- c-Si, substitutional Ir atom, charge 0, spin 1/2, about C3v symmetry, nucleus: Si with 4 Si at 2.35 to 2.36 Å, 5.86 Å from the atom with the most spin, mean of 3 alike: r2SCAN on HSE06 geometries spin-up minus spin-down electron count in the atom's Voronoi cell 0.025 electrons
- o-HfO2 (Pca21), interstitial O, charge -1, spin 1/2, about C1 symmetry, nucleus: Hf with 8 O at 2.05 to 2.32 Å, 4.31 Å from the atom with the most spin: DD-PBE0 on HSE06 geometries (remark: this charge is never the stable one; the electron may be partly the host's own) spin-up minus spin-down electron count in the atom's Voronoi cell 0.018 electrons
- 4H-SiC, As incorporated on the Si sublattice neighboring the H interstitial, 4H polytype, charge +1, spin 1/2, on the quasi-cubic site of Si, about Cs symmetry, nucleus: C with 3 Si at 1.89 to 1.91 Å and 1 As at 1.92 Å, 1.92 Å from the atom with the most spin, mean of 2 alike: r2SCAN on HSE06 geometries (remark: this charge is never the stable one) spin-up minus spin-down electron count in the atom's Voronoi cell 0.058 electrons